{"formula": "brannerite-type CdV2O6", "sg": "C2/m", "case": "(010) surface, 5.3 Å film", "xc": "PBEsol", "CBM depth below vacuum [eV]": 4.88}
{"formula": "Al3GaTe2SeS", "case": "sheet", "xc": "LDA", "calculated band-gap energy [eV]": 1.26}